DFT results

crystal; space group; system; functional; remark; substitutional energy [eV]
two-layer pseudowollastonite (CaSiO₃); -; B dopant on a Si site (site 1 of 2), 1/6 substitution; SevenNet-0+D3(BJ) (machine-learned potential); -; 3.07
rock-salt SnTe; Fm-3m; Bi substituting for Te, 1 in 16; DFT-HSE06; doubtful: it includes the strain energy of another functional's geometry; 0.90
Ga2AlBAs4; Cm; C substituting for As (site 1 of 4), 1 in 36; PET-OMAD-S (machine-learned potential); -; 1.42
Ga₅In₂P₆As; P1; Al dopant on an In site (next to 2 As and 2 P), 1/4 substitution; PET-OMat-S (machine-learned potential); -; -0.83
3R-InAgO₂; -; W dopant on an Ag site, 1/7 substitution; WC; doubtful: it includes the strain energy of another functional's geometry; 2.03
HgTe; F4̄3m; Ge dopant on a Te site, 1/27 substitution; r2SCAN+D3(BJ)-ATM; -; 1.78
AuNi₃YB; P3̄1m; Ga dopant on a B site, 1/6 substitution; PET-MAD-S 1.6 (machine-learned potential); -; 1.62
Nb₄SiC₂P; P6̄m2; As dopant on a Si site, 1/4 substitution; PET-OMAD-S (machine-learned potential); -; -0.31
1T-TiS₂; -; Si dopant on a S site, 1/18 substitution; DFT-HSE06; doubtful: it includes the strain energy of another functional's geometry; 4.33
TiGeTe₄; Cmc2₁; Sb dopant on a Te site (site 4 of 4), 1/24 substitution; rVV10; -; 0.49
Al₃Cu₂; P3̄m1; Li dopant on an Al site (6-fold site), 1/18 substitution; SevenNet-0 (machine-learned potential); -; -0.42
TaS₂H; R3m; I dopant on a S site (site 1 of 2), 1/14 substitution; r2SCAN+D3(BJ); -; 2.28
SrGeOSe₂; P2₁2₁2₁; Ca dopant on a Sr site, 1/8 substitution; optPBE-vdW; doubtful: it includes the strain energy of another functional's geometry; 0.32
PtMn₃Nb₂; R3̄m; Zn dopant on a Pt site, 1/4 substitution; DFT-HSE06; doubtful: it includes the strain energy of another functional's geometry; 1.35
SnRh₂Y; I4/mmm; In dopant on a Sn site, 1/8 substitution; r2SCAN+SOC; -; -0.02
beta-TaNO; P21/c; Hf substituting for Ta, 1 in 8; DFT-HSE06; doubtful: it includes the strain energy of another functional's geometry; 0.63
VTiZr₂C₄; R3m; Cr dopant on a vanadium site, 1/4 substitution; r2SCAN+rVV10; -; 1.21
CuTiGe; I4/mmm; Al substituting for Ge, 1 in 18; MACE-MPA-0 (machine-learned potential); -; 0.71
NbHf₂TiO₈; Pmm2; Ta dopant on a Hf site (site 2 of 2), 1/4 substitution; DFT-HSE06; doubtful: it includes the strain energy of another functional's geometry; 2.42
Cu₂Sr₂SSeF₂; P4mm; Mg dopant on a Cu site, 1/8 substitution; DFT-r2SCAN; -; 0.36
keatite (SiO2); P43212; Pd substituting for Si (site 1 of 2), 1 in 12; TM; doubtful: it includes the strain energy of another functional's geometry; 10.19
W2IrCo; P4/mmm; Fe substituting for Co, 1 in 8; DFT-HSE06; -; 0.96
PtHfSi; Pnma; Zn dopant on a Pt site, 1/8 substitution; DFT-r2SCAN; -; 2.30
NaC₂O₂; P2₁/c; K dopant on a Na site, 1/8 substitution; vdW-DF-cx; doubtful: it includes the strain energy of another functional's geometry; -0.12